Computed values

According to r2SCAN, Ag2 Al1 Sr2 (space group Fdd2) has an energy width ΔE of the hyperbolic window of 0.00 eV and a mean imaginary dielectric constant ε₂ due to interband transitions at wavelengths of 800 to 2500 nm of 33. According to r2SCAN+rVV10, La9 O5 Sb5 (space group P4/n) has an energy width ΔE of the hyperbolic window of 0.20 eV and a mean imaginary dielectric constant ε₂ due to interband transitions at wavelengths of 800 to 2500 nm of 1.9. At the r2SCAN level, Au1 Pt1 Y2 (space group Pmc21) shows an energy width ΔE of the hyperbolic window of 0.00 eV and a mean imaginary dielectric constant ε₂ due to interband transitions at wavelengths of 800 to 2500 nm of 38. According to r2SCAN, V5Mo3 (space group Cmmm) has an energy width ΔE of the hyperbolic window of 0.00 eV and a mean imaginary dielectric constant ε₂ due to interband transitions at wavelengths of 800 to 2500 nm of 36. At the r2SCAN level, Ir1 Mg4 Ru1 Sn2 (space group P-6m2) shows an energy width ΔE of the hyperbolic window of 0.00 eV and a mean imaginary dielectric constant ε₂ due to interband transitions at wavelengths of 800 to 2500 nm of 21. According to r2SCAN, Ti3MoNi (space group Cmcm) has an energy width ΔE of the hyperbolic window of 0.00 eV and a mean imaginary dielectric constant ε₂ due to interband transitions at wavelengths of 800 to 2500 nm of 61. At the r2SCAN level, As4 Pd5 Sr2 (space group Fmmm) shows an energy width ΔE of the hyperbolic window of 0.00 eV and a mean imaginary dielectric constant ε₂ due to interband transitions at wavelengths of 800 to 2500 nm of 31. At the r2SCAN level, SrCaPt10 (space group Pmmm) shows an energy width ΔE of the hyperbolic window of 0.00 eV and a mean imaginary dielectric constant ε₂ due to interband transitions at wavelengths of 800 to 2500 nm of 53.